First-principles data

Within r2SCAN, As₄S₄ (arsenic monosulfide) in C2/c is found to have an electronic permittivity by r2SCAN of 5.94.

Pb₂LuTaO₆ (lead lutetium tantalate) in R3 was studied in HSE06, where its computed least direct gap equals 4.02 eV and its computed band gap with spin-orbit coupling equals 3.69 eV.

Within HSE06, RbCrTiO4 in P21/m is found to have a computed least direct gap of 3.89 eV.

KZnGaP₂ in I4̄m2 was studied in r2SCAN, where its volume equals 22 Å³/atom.

Within r2SCAN+rVV10, Na2TeO2F4 in P42/mnm is found to have a density of 3.80 g/cm³, an energy above competing phases of 23 meV/atom and a cohesive energy of 3.75 eV/atom.

The (0001) surface of Li6Bi7Te14 in P-3m1 was studied in r2SCAN+rVV10, where its surface energy equals 0.2 J/m2.

Li₂CuSbS₄ in I4̄2m was studied in a learned potential, on slabs that it relaxed and DFT didn't, where its mean surface energy of the equilibrium shape, from slabs that a learned potential relaxed and DFT didn't equals 0.48 J/m², its share of the equilibrium shape on its main form of face, from slabs that a learned potential relaxed and DFT didn't equals 61 %, its flatness of the equilibrium shape, from slabs that a learned potential relaxed and DFT didn't equals 1, its elongation of the equilibrium shape, from slabs that a learned potential relaxed and DFT didn't equals 1.21 and its sphericity of the equilibrium shape, from slabs that a learned potential relaxed and DFT didn't equals 0.92.

YMn₄Al₇Te₁₆ in P4̄ was studied in HSE06, where its largest atomic moment equals 4.51 μB, its magnetisation equals 0.00 T and its lead of parallel spins over the best other order equals -3 meV per magnetic atom.

Within r2SCAN, RaGeO₃ in R3̄m is found to have a shear modulus of 73 GPa and a Young's modulus of 182 GPa.

Within r2SCAN+rVV10, BiPdTe in P6₃/mmc is found to have a volume of 25 Å³/atom.

Within r2SCAN, Sc₅ZrC₄ in C2/m is found to have a formation energy of -0.7 eV/atom.

Within r2SCAN, Ta₄C₅(130) in I4/m (slab: large) is found to have an adsorption energy of F by r2SCAN of -1.04 eV.